First-principles data

Formula & Case & Functional & Remark & Initial-state Zn 1s core-level binding energy shift relative to the Zn average in the defect-free film [eV] & Zn 1s BE shift (initial state only, same atom, defective minus pristine) [eV] \\
\hline
low-density non-crystalline InGaZnO4 (mass density 5.24 g/cm³) & Zn atom (bonded to 4 O; 2.58 Å from the defect) at interstitial H (charge +1; as a hydroxyl; nearest metals Ga at 2.3 Å, Zn at 2.6 Å, In at 2.6 Å, Zn at 3.1 Å and Zn at 3.4 Å) & r2SCAN meta-GGA & not checked against measurements; a learned potential made the glass; without the cell's charged background, about 0.2 eV higher per unit of positive charge; with the core hole its sign may differ & 0.30 & 0.51 \\
amorphous In-Zn mixed oxide with a molar In-to-Zn ratio of 1:3 & Zn atom (bonded to 3 O; to 4 O without the defect; 2.82 Å from the defect) at an O vacancy holding one H (charge -1; as H on metal; the missing O was bonded to 4 Zn; nearest metals Zn at 1.3 Å, Zn at 1.7 Å, Zn at 1.7 Å, Zn at 2.8 Å and In at 3.3 Å) & r2SCAN meta-GGA & not checked against measurements; a learned potential made the glass; it may ionize in a larger cell; metals trap two of the electrons, and in HSE06 such forms are almost never as stable as charge +1; includes a lasting rearrangement of the glass; without the cell's charged background, about 0.2 eV higher per unit of positive charge; with the core hole its sign may differ & 0.20 & 0.50 \\
amorphous In-Ga-Zn oxide (In:Ga:Zn = 1:3:6) & Zn atom (bonded to 4 O; 3.70 Å from the defect) at an O vacancy holding one H (charge +1; as H on metal; the missing O was bonded to 2 Ga and 2 Zn; nearest metals Ga at 1.9 Å, Zn at 2.1 Å, Zn at 2.5 Å, Ga at 3.0 Å and Zn at 3.1 Å) & r2SCAN meta-GGA & not checked against measurements; a learned potential made the glass; without the cell's charged background, about 0.2 eV higher per unit of positive charge; with the core hole its sign may differ & -0.30 & -0.03 \\